Simulation summary

1. Rh₂Pd₇ (space group P3̄1m), (101̄0) face, 4.1 Å film: PBEsol density of electronic states g(E) within roughly 0.2 eV on either side of the Fermi level 2.404 states/eV per atom
2. Sc₅GeTe₄ (space group I4/m), (110) face, 12.9 Å film: r²SCAN density of electronic states g(E) within roughly 0.2 eV on either side of the Fermi level 0.638 states/eV per atom
3. Ti₂VGe₆ (space group C222), (001) face, 13.4 Å film: HSE06 density of electronic states g(E) within roughly 0.2 eV on either side of the Fermi level 0.488 states/eV per atom
4. InGaBi₂, slab model of the (110) surface, about 13 Å thick (on the ordered crystal's own axes), with P for the outermost Bi: WC (remark: doubtful) density of electronic states g(E) within roughly 0.2 eV on either side of the Fermi level 0.409 states/eV per atom
5. TaNb₂VN₄ (space group P3m1), (112̄0) face, 4.3 Å film: optPBE-vdW (remark: doubtful: the cells may be in different spin or electronic states, so their differences needn't come from the stated change) density of electronic states g(E) within roughly 0.2 eV on either side of the Fermi level 0.825 states/eV per atom
6. InNiGe (space group F4̄3m), (110) face, 4.2 Å film: LDA density of electronic states g(E) within roughly 0.2 eV on either side of the Fermi level 0.573 states/eV per atom
7. Sc2ZrAl6 (space group P6/mmm), (10-10) surface, 19.9 Å film: optB86b-vdW density of electronic states g(E) within roughly 0.2 eV on either side of the Fermi level 0.447 states/eV per atom
8. Y₂Pt₂In₃ (space group C2/m), (001) face, 13.6 Å film: HSE06 density of electronic states g(E) within roughly 0.2 eV on either side of the Fermi level 0.454 states/eV per atom
9. AgCu₅ (space group P4/mmm), (110) face, 5.6 Å film: BEEF-vdW density of electronic states g(E) within roughly 0.2 eV on either side of the Fermi level 0.368 states/eV per atom
10. LaRhGe (space group I4₁md), (110) face, 4.6 Å film: r2SCAN+SOC density of electronic states g(E) within roughly 0.2 eV on either side of the Fermi level 0.865 states/eV per atom
11. MnRu₂As (space group Fm3̄m), (110) face, 4.2 Å film: LDA density of electronic states g(E) within roughly 0.2 eV on either side of the Fermi level 1.204 states/eV per atom, spin polarisation near the Fermi level 47.75 %, maximum local spin moment 3.115 μ_B
12. PrAl₂Si₂ (space group P3̄m1), (101̄1) face, 6.4 Å film: BEEF-vdW density of electronic states g(E) within roughly 0.2 eV on either side of the Fermi level 1.263 states/eV per atom, spin polarisation near the Fermi level 77.18 %, maximum local spin moment 2.176 μ_B
13. Fe3As (space group Pm-3m), (111) surface, 8.3 Å film: HSE06 density of electronic states g(E) within roughly 0.2 eV on either side of the Fermi level 0.254 states/eV per atom, spin polarisation near the Fermi level -21.94 %, maximum local spin moment 3.071 μ_B
14. WO₂ (space group Fm3̄m): HSE12s density of electronic states g(E) within roughly 0.2 eV on either side of the Fermi level 1.477 states/eV per atom, mean carrier speed at the Fermi energy 2.108 10⁵ m/s
15. IrPt₂B₂ (space group C2/m): HSE06 density of electronic states g(E) within roughly 0.2 eV on either side of the Fermi level 0.239 states/eV per atom
16. Rh₂Sn (space group Pnma), (110) face, 10.0 Å film: PBEsol density of electronic states g(E) within roughly 0.2 eV on either side of the Fermi level 0.909 states/eV per atom
17. Pd6Ge2Sb (space group P-62m), (10-10) surface, 6.2 Å film: r²SCAN density of electronic states g(E) within roughly 0.2 eV on either side of the Fermi level 0.312 states/eV per atom
18. CaAu₂AgAl₂ (space group P3̄m1), (112̄0) face, 4.4 Å film: PBEsol (remark: doubtful) density of electronic states g(E) within roughly 0.2 eV on either side of the Fermi level 0.629 states/eV per atom
19. C54 TiSi₂, (110) face, 8.2 Å film: HSE06 density of electronic states g(E) within roughly 0.2 eV on either side of the Fermi level 0.426 states/eV per atom
20. Au2AgCuIn (space group R3m), (11-20) surface, 4.5 Å film: PBEsol density of electronic states g(E) within roughly 0.2 eV on either side of the Fermi level 0.351 states/eV per atom
21. Mo₂VO₆ (space group P4₂/mnm), (001) face, 12.5 Å film: BEEF-vdW (remark: doubtful: the cell's symmetry or starting geometry may have kept it from a lower structure) density of electronic states g(E) within roughly 0.2 eV on either side of the Fermi level 0.513 states/eV per atom, spin polarisation near the Fermi level 37.61 %, maximum local spin moment 1.394 μ_B
22. Zr₅AgIn₄ (space group P4/mmm), (110) face, 8.8 Å film: vdW-DF3-opt1 density of electronic states g(E) within roughly 0.2 eV on either side of the Fermi level 1.107 states/eV per atom
23. WRhPt (space group I4mm), (100) face, 6.9 Å film: r²SCAN density of electronic states g(E) within roughly 0.2 eV on either side of the Fermi level 0.856 states/eV per atom
24. Ca₃Mg₄La (space group P4/mmm), (110) face, 13.8 Å film: HSE06 (remark: doubtful) density of electronic states g(E) within roughly 0.2 eV on either side of the Fermi level 0.826 states/eV per atom